Computed values

the (31-40)-plane 180° domain wall of wz-CuBr (IDB* wall with one kink per 3.5 unit cells, moving by kink propagation, -3% biaxial strain in the basal plane) was studied in r2SCAN+rVV10 (remark: not checked against measurements), where its change in polarization across the wall equals 69.3 μC/cm².
Within PBEsol, the band of the bend of OH bonded to two Hf (the highest in wavenumber of 3 such; one mode per cell) at the reacting site after the step OH* + EtSH → SEt* + H2O on hydroxylated monoclinic HfO2(-111), with 2.3 terminal OH and 2.3 bridging OH per nm² (1.3 nm² cell) (remark: such values missed their lab check in r2SCAN+rVV10; the product may have lower forms) is found to have a harmonic wavenumber of 1104 cm-1.
Within r2SCAN, molybdenum (Im-3m, #229) ((100) equi-biaxial tensile straining with free Poisson relaxation perpendicular to the plane) is found to have a strain normal to the plane (at 9% biaxial strain) of -6.5 %, a strain normal to the plane (at 9.5% biaxial strain) of -7.5 % and a strain normal to the plane (at 10% biaxial strain) of -9.2 %.
Cr on Pt's site at the intrinsic stacking fault on (111) in Pt (Fm-3m) was studied in r2SCAN, where its Bader charge of Cr (on the site nearest the fault plane) equals 1.20 e, its distance from Cr to its nearest atom (on the site nearest the fault plane) equals 2.748 Å, its Bader charge of Cr (far from the fault) equals 1.22 e, its distance from Cr to its nearest atom (far from the fault) equals 2.745 Å and its relaxation volume (far from the fault) equals -1.8 Å³.
Within a collision-limit estimate on ωB97M(2)//PBE0-D3(BJ), the gas-phase reaction AlBr3(AsH3) → AlBr3 + AsH3 (remark: not checked against measurements) is found to have a log10 of an upper bound on the high-pressure rate constant in s⁻¹ (200 °C) of 10.7, a log10 of an upper bound on the high-pressure rate constant in s⁻¹ (300 °C) of 11.9 and a log10 of an upper bound on the high-pressure rate constant in s⁻¹ (400 °C) of 12.7.
Within HSE06, the point defect Si_Al in theta-aluminum oxide (lowest-energy structure taken separately for each charge) (remark: not checked against measurements) is found to have a relaxation volume (charge -1, Fermi level at the valence band top) of 4.0 Å³, a relaxation volume (charge -1, Fermi level at the conduction band bottom) of -3.3 Å³, a slope of the formation energy with tensile biaxial strain in the (001) plane (charge -1, Fermi level at the valence band top) of -6 meV/% and a slope of the formation energy with tensile strain under uniaxial stress along [100] (charge -1, Fermi level at the valence band top) of -62 meV/%.
the gas-phase dipolar dissociation e⁻ + Ru(CO)3 → Ru(CO)2⁻ + CO⁺ + e⁻ was studied in r2SCAN-D4//ωB97X-D3(BJ) (remark: not checked against measurements), where its thermochemical threshold energy at 0 K equals 14.24 eV.
a single molybdenum adatom at the B-type step edge, with its triangular microfacet, on copper (111) was studied in transition-state theory on RPBE with r2SCAN+rVV10's prefactor (remark: the same calculation in r2SCAN+rVV10 missed its lab check on barriers; the adatom is metastable, as it's lower once it enters or rearranges the surface), where its rate per path of descending the step by a hop (25 °C) equals 1400 s⁻¹, its rate per path of descending the step by a hop (100 °C) equals 91000 s⁻¹, its rate per path of descending the step by a hop (250 °C) equals 1e+07 s⁻¹ and its rate per path of descending the step by a hop (400 °C) equals 1.4e+08 s⁻¹.
the gas-phase reaction Nb(NtBu)Et3 → Nb(NtBu)Et2 + Et was studied in a collision-limit estimate on r2SCAN-D4//PBE0-D3(BJ) (remark: not checked against measurements), where its log10 of an upper bound on the high-pressure rate constant in s⁻¹ (200 °C) equals -8.3, its log10 of an upper bound on the high-pressure rate constant in s⁻¹ (300 °C) equals -3.4 and its log10 of an upper bound on the high-pressure rate constant in s⁻¹ (400 °C) equals 0.0.
Within harmonic transition-state theory on optB88-vdW//rev-vdW-DF2, the reaction Co(CH3NC(CH3)NCH2)* → Co* + CH3NC(CH3)NCH2* on Co/Si-terminated CoSi(100) precovered with 6.8 SiCl per nm² (slab cell with a surface area of 1.17 nm²) (remark: the same calculation in rev-vdW-DF2 missed its lab check on clean surfaces' barriers; the layer rearranges into a higher form than its reference, and a lower one may exist; an adsorbed state may be short-lived; the layer has a lower arrangement that the search missed; the saddle has no imaginary mode on a rigid slab; the layer rearranges into a lower form than its reference) is found to have a log10 of the backward rate constant in s⁻¹ (300 °C, per site at unit coverages) of 7.0.
Within HSE06, polar orthorhombic (Pca21) HfO2 with Al on 3.12% of the cation sites and Nb on 3.12% of the cation sites (stress-free, one quasi-random Hf30AlNbO64 cell, single domain, axis 1 the long one and 3 along the polarization as counted from fluorite) (remark: not checked against measurements) is found to have an elastic constant C11 of 339 GPa, an elastic constant C22 of 412 GPa, an elastic constant C33 of 411 GPa, an elastic constant C23 of 130 GPa, an elastic constant C13 of 93 GPa and an elastic constant C12 of 127 GPa.
In the lab, Pt3In (Pm-3m) shows a = 3.99 Å (Cu3Au type). Within PBEsol, Cu3Au-type Pt3In is found to have a lattice constant a of 3.993 Å.